Ba<sub>2</sub>ZrTiO<sub>6</sub> (space group Fm-3m) / GGA-PBEsol / length of lattice vector a: 8.154 Å / density: 6.246 g cm⁻³ / mean nearest-neighbour distance: 2.174 Å / minimum first-shell coordination distance d<sub>min</sub> of Ti: 1.983 Å / longest Ti–neighbour distance in the first coordination sphere: 1.983 Å
GeSi<sub>2</sub> (space group C2/m), +3% uniaxial strain parallel to [100] / GGA-PBE / length of lattice vector a: 15.05 Å / lattice parameter b: 3.907 Å / unit-cell edge length c: 9.299 Å / density: 3.256 g cm⁻³ / mean nearest-neighbour distance: 2.397 Å / minimum first-shell coordination distance d<sub>min</sub> of Si: 2.357 Å
Nb<sub>2</sub>V<sub>2</sub>CN<sub>3</sub> (space group Imm2), +3% uniaxial strain parallel to [001] / r²SCAN / length of lattice vector a: 2.859 Å / lattice parameter b: 11.00 Å / unit-cell edge length c: 5.116 Å / density: 7.053 g cm⁻³ / mean nearest-neighbour distance: 2.131 Å / minimum first-shell coordination distance d<sub>min</sub> of Nb: 2.146 Å
AuGaOTe (space group R3m), at 2 gigapascals / LDA / length of lattice vector a: 3.040 Å / unit-cell edge length c: 25.80 Å / density: 9.899 g cm⁻³ / mean nearest-neighbour distance: 2.457 Å